Computed values

| compound | system | functional | remark | result |
|---|---|---|---|---|
| Mg and Zr co-doped wurtzite AlN (8.33% and 8.33% of cation sites, respectively) | (0001) thin film, 0% epitaxial strain, one Al<sub>40</sub>Mg<sub>4</sub>Zr<sub>4</sub>N<sub>48</sub> SQS supercell, lowest unconstrained path found for ferroelectric switching of 48 f.u. | LDA | not checked against measurements | energy barrier for polarization reversal 83.5 meV per formula unit |
| polar o-HfO<sub>2</sub> with 12.5% of the cations replaced by Sc and 3.12% of the O sites left vacant as compensation | (001) film with ε<sub>xx</sub> = ε<sub>yy</sub> = -2% in the film plane, one Hf<sub>28</sub>Sc<sub>4</sub>O<sub>62</sub> SQS supercell, all polar units switched together via the tetragonal phase | PBEsol | not checked against measurements; the tetragonal structure is distorted | energy barrier for polarization reversal 51.7 meV per formula unit; energy of the polarization-reversed state with respect to the starting state, for a fixed dopant arrangement 24.1 meV per formula unit; spontaneous polarization P<sub>s</sub> (half the switched charge along c) 47.1 μC/cm² |
| polar o-HfO<sub>2</sub> with 6.25% of the cations replaced by Gd and 1.56% of the O sites left vacant as compensation | (111) film with ε<sub>xx</sub> = ε<sub>yy</sub> = -1% in the film plane, one Hf<sub>30</sub>Gd<sub>2</sub>O<sub>63</sub> SQS supercell, homogeneous reversal, former spacer layers carrying the polarization afterwards and former polar layers acting as spacers | LDA | not checked against measurements | energy barrier for polarization reversal 59.3 meV per formula unit; energy of the polarization-reversed state with respect to the starting state, for a fixed dopant arrangement 20.5 meV per formula unit; spontaneous polarization P<sub>s</sub> (half the switched charge along c) 53.9 μC/cm² |
| wurtzite GaN with Zn on 16.7% of the cation sites and Ti on 16.7% of the cation sites | (0001) film at +2% biaxial strain, one quasi-random Ga32Zn8Ti8N48 cell, lowest unconstrained path found for polarization reversal in 48 formula units | r²SCAN+rVV10 | not checked against measurements | energy barrier for polarization reversal 88.9 meV per formula unit |
| Hf<sub>0.5</sub>Zr<sub>0.5</sub>O<sub>2</sub>:(Y,W) in the polar Pca2₁ phase, on 6.25% and 3.12% of cation sites respectively | fully relaxed, one Zr<sub>15</sub>Hf<sub>14</sub>Y<sub>2</sub>WO<sub>64</sub> SQS, lowest unconstrained polarization switching pathway found for 32 f.u. | HSE06 on r²SCAN+rVV10 geometries | not checked against measurements; the saddle is unconfirmed | energy barrier for polarization reversal 31.0 meV per formula unit |
| polar o-HfO<sub>2</sub> with 6.25% of the cations replaced by Ba and 3.12% of the O sites left vacant as compensation | (111) epitaxial film, biaxial strain of +2%, alloy modelled by one Hf<sub>30</sub>Ba<sub>2</sub>O<sub>62</sub> SQS, spatially uniform switching by oxygen transit through the metal planes, via Pbcm | r²SCAN+rVV10 | not checked against measurements | energy barrier for polarization reversal 148.0 meV per formula unit; energy of the polarization-reversed state with respect to the starting state, for a fixed dopant arrangement 4.9 meV per formula unit; spontaneous polarization P<sub>s</sub> (half the switched charge along c) 70.5 μC/cm²; P<sub>s</sub> along the film normal 39.6 μC/cm² |
| polar orthorhombic (Pca21) Hf<sub>0.5</sub>Zr<sub>0.5</sub>O<sub>2</sub> with Sn on 6.25% of the cation sites | (001) film with ε<sub>xx</sub> = ε<sub>yy</sub> = 0% in the film plane, one Hf<sub>15</sub>Zr<sub>15</sub>Sn<sub>2</sub>O<sub>64</sub> SQS supercell, homogeneous reversal, former spacer layers carrying the polarization afterwards and former polar layers acting as spacers | r²SCAN+rVV10 | not checked against measurements | energy barrier for polarization reversal 60.3 meV per formula unit; energy of the polarization-reversed state with respect to the starting state, for a fixed dopant arrangement 0.1 meV per formula unit; spontaneous polarization P<sub>s</sub> (half the switched charge along c) 52.1 μC/cm² |
| polar orthorhombic (Pca21) HfO2 with Gd on 12.5% of the cation sites and compensating vacancies on 3.12% of the O sites | (001) film at +2% biaxial strain, one quasi-random Hf28Gd4O62 cell, uniform polarization reversal with the polar and spacer layers swapping roles | LDA | not checked against measurements | energy barrier for polarization reversal 40.4 meV per formula unit; energy of the polarization-reversed state with respect to the starting state, for a fixed dopant arrangement 34.3 meV per formula unit; spontaneous polarization P<sub>s</sub> (half the switched charge along c) 37.1 μC/cm² |
| Gd-doped wurtzite GaN with Gd on 33.3% of cation sites | (0001) thin film, -1% epitaxial strain, one Ga<sub>32</sub>Gd<sub>16</sub>N<sub>48</sub> SQS supercell, lowest unconstrained path found for ferroelectric switching of 48 f.u. | r²SCAN | not checked against measurements; may be too low | energy barrier for polarization reversal 45.6 meV per formula unit |
| polar orthorhombic (Pca21) HfO2 with Ce on 12.5% of the cation sites | (001) film at -2% biaxial strain, one quasi-random Hf28Ce4O64 cell, lowest unconstrained path found for polarization reversal in 32 formula units | r²SCAN+rVV10 | not checked against measurements | energy barrier for polarization reversal 43.5 meV per formula unit |
| polar o-ZrO<sub>2</sub> with 12.5% of the cations replaced by Y and 3.12% of the O sites left vacant as compensation | (001) film with ε<sub>xx</sub> = ε<sub>yy</sub> = +2% in the film plane, one Zr<sub>28</sub>Y<sub>4</sub>O<sub>62</sub> SQS supercell, homogeneous reversal, former spacer layers carrying the polarization afterwards and former polar layers acting as spacers | PBEsol | not checked against measurements; a more distorted form of the stress-free polar phase is lower | energy barrier for polarization reversal 19.5 meV per formula unit; energy of the polarization-reversed state with respect to the starting state, for a fixed dopant arrangement 17.2 meV per formula unit; spontaneous polarization P<sub>s</sub> (half the switched charge along c) 38.4 μC/cm² |
| Be and Ge co-doped wurtzite AlN (16.7% and 16.7% of cation sites, respectively) | zero stress, single Al<sub>32</sub>Be<sub>8</sub>Ge<sub>8</sub>N<sub>48</sub> SQS, homogeneous polarization switching via the nonpolar h-BN-like phase | HSE06 on r²SCAN+rVV10 geometries | not checked against measurements | energy barrier for polarization reversal 323.5 meV per formula unit |
| Ce-substituted wurtzite Zn<sub>0.67</sub>Mg<sub>0.33</sub>O (cation-site fraction 4.17%) with compensating cation vacancies (cation-site fraction 4.17%) | fully relaxed, one Zn<sub>28</sub>Mg<sub>16</sub>Ce<sub>2</sub>O<sub>48</sub> SQS, lowest unconstrained polarization switching pathway found for 48 f.u. | LDA | not checked against measurements | energy barrier for polarization reversal 28.4 meV per formula unit |
| polar orthorhombic (Pca21) HfO2 with Si on 3.12% of the cation sites and Sn on 3.12% of the cation sites | stress-free, one quasi-random Hf30SiSnO64 cell, uniform polarization reversal through the tetragonal structure | PBEsol | not checked against measurements; the tetragonal structure is distorted | energy barrier for polarization reversal 48.0 meV per formula unit; energy of the polarization-reversed state with respect to the starting state, for a fixed dopant arrangement 4.8 meV per formula unit; spontaneous polarization P<sub>s</sub> (half the switched charge along c) 49.5 μC/cm² |
| In-substituted wurtzite Zn<sub>0.67</sub>Mg<sub>0.33</sub>O (cation-site fraction 4.17%) with compensating cation vacancies (cation-site fraction 2.08%) | fully relaxed, one Zn<sub>29</sub>Mg<sub>16</sub>In<sub>2</sub>O<sub>48</sub> SQS, lowest unconstrained polarization switching pathway found for 48 f.u. | PBEsol | not checked against measurements | energy barrier for polarization reversal 32.4 meV per formula unit |
| wurtzite GaN with Fe on 8.33% of the cation sites | stress-free, one quasi-random Ga44Fe4N48 cell, uniform polarization reversal through the layered hexagonal structure | r²SCAN+rVV10 | not checked against measurements; an electronic state is unsure | energy barrier for polarization reversal 449.5 meV per formula unit; energy of the polarization-reversed state with respect to the starting state, for a fixed dopant arrangement 0.0 meV per formula unit |
| Hf<sub>0.5</sub>Zr<sub>0.5</sub>O<sub>2</sub> (polar orthorhombic, No. 29) doped with Ta on 12.5% of cation sites and N on 6.25% of anion sites | 0 GPa, one Hf<sub>14</sub>Zr<sub>14</sub>Ta<sub>4</sub>O<sub>60</sub>N<sub>4</sub> quasirandom supercell, spatially uniform +P to −P switching, tetragonal pathway | r²SCAN+rVV10 | not checked against measurements; the tetragonal structure is distorted | energy barrier for polarization reversal 68.5 meV per formula unit; energy of the polarization-reversed state with respect to the starting state, for a fixed dopant arrangement -0.1 meV per formula unit; spontaneous polarization P<sub>s</sub> (half the switched charge along c) 54.4 μC/cm² |
| Mg and Si co-doped wurtzite GaN (16.7% and 16.7% of cation sites, respectively) | Ga<sub>32</sub>Mg<sub>8</sub>Si<sub>8</sub>N<sub>48</sub> SQS (one configuration), (0001) film strained biaxially by +2%, homogeneous +P to -P or reverse switching through the layered hexagonal structure | r²SCAN+rVV10 | not checked against measurements | energy barrier for polarization reversal 431.5 meV per formula unit; energy of the polarization-reversed state with respect to the starting state, for a fixed dopant arrangement 3.4 meV per formula unit; spontaneous polarization P<sub>s</sub> (half the switched charge along c) 126.7 μC/cm² |
| polar orthorhombic (Pca21) ZrO2 with Ca on 3.12% of the cation sites, compensating vacancies on 1.56% of the O sites and uncompensated vacancies on 3.12% of the O sites | stress-free, one quasi-random Zr31CaO61 cell, uniform polarization reversal with the polar and spacer layers swapping roles | LDA | not checked against measurements; an electronic state is unsure | energy barrier for polarization reversal 34.3 meV per formula unit; energy of the polarization-reversed state with respect to the starting state, for a fixed dopant arrangement 25.1 meV per formula unit; spontaneous polarization P<sub>s</sub> (half the switched charge along c) 53.2 μC/cm² |
| HfO<sub>2</sub>:(Ba,Nb) in the polar Pca2₁ phase, on 6.25% and 12.5% of cation sites respectively | fully relaxed, one Hf<sub>26</sub>Nb<sub>4</sub>Ba<sub>2</sub>O<sub>64</sub> SQS, lowest unconstrained polarization switching pathway found for 32 f.u. | HSE06 on r²SCAN+rVV10 geometries | not checked against measurements; the saddle is unconfirmed | energy barrier for polarization reversal 4.0 meV per formula unit |
| polar o-HfO<sub>2</sub> with 6.25% of the cations replaced by La and 1.56% of the O sites left vacant as compensation | (001) epitaxial film, biaxial strain of +1%, alloy modelled by one Hf<sub>30</sub>La<sub>2</sub>O<sub>63</sub> SQS, spatially uniform switching by oxygen transit through the metal planes, via Pbcm | LDA | not checked against measurements | energy barrier for polarization reversal 151.8 meV per formula unit; energy of the polarization-reversed state with respect to the starting state, for a fixed dopant arrangement 5.3 meV per formula unit; spontaneous polarization P<sub>s</sub> (half the switched charge along c) 66.7 μC/cm² |
| Zn and Ti co-doped wurtzite Al<sub>0.75</sub>Sc<sub>0.25</sub>N (8.33% and 8.33% of cation sites, respectively) | zero stress, single Al<sub>28</sub>Sc<sub>12</sub>Ti<sub>4</sub>Zn<sub>4</sub>N<sub>48</sub> SQS, homogeneous polarization switching via the nonpolar h-BN-like phase | r²SCAN | not checked against measurements | energy barrier for polarization reversal 87.8 meV per formula unit; energy of the polarization-reversed state with respect to the starting state, for a fixed dopant arrangement 8.7 meV per formula unit; spontaneous polarization P<sub>s</sub> (half the switched charge along c) 112.6 μC/cm² |
| wurtzite AlN with Mg on 8.33% of the cation sites and Ti on 8.33% of the cation sites | (0001) film at -1% biaxial strain, one quasi-random Al40Mg4Ti4N48 cell, lowest unconstrained path found for polarization reversal in 48 formula units | HSE06 on r²SCAN+rVV10 geometries | not checked against measurements | energy barrier for polarization reversal 79.9 meV per formula unit |
| Si-substituted wurtzite AlN (cation-site fraction 6.25%) with compensating cation vacancies (cation-site fraction 2.08%) | (0001) thin film, -1% epitaxial strain, one Al<sub>44</sub>Si<sub>3</sub>N<sub>48</sub> SQS supercell, lowest unconstrained path found for ferroelectric switching of 48 f.u. | LDA | not checked against measurements | energy barrier for polarization reversal 73.7 meV per formula unit |